{"compound": "V3Rh6Ga", "space_group": "P21/m, #11", "method": "r²SCAN", "electron occupation of the 4p subshell per gallium atom": 2.3, "occupied Ga 4p band centre relative to E_F [eV]": -4.11}
{"compound": "BiGe2Te4", "space_group": "Cmcm, #63", "method": "r2SCAN+rVV10", "interband contribution to ε_2 at 0.5 eV": 38, "interband contribution to ε_2 at 0.75 eV": 34, "interband contribution to ε_2 at 1 eV": 41, "interband contribution to ε_2 at 1.25 eV": 42, "interband contribution to ε_2 at 1.5 eV": 48, "interband contribution to ε_2 at 2 eV": 37}
{"compound": "Sc2O2Te", "space_group": "I4/mmm, #139", "method": "r²SCAN", "E_f [eV per atom]": -3.0}
{"compound": "Cs2AgBr3", "space_group": "Pnma, #62", "method": "r2SCAN+rVV10", "closest Ag–Br contact distance [Å]": 2.68, "closest Cs–Br contact distance [Å]": 3.58}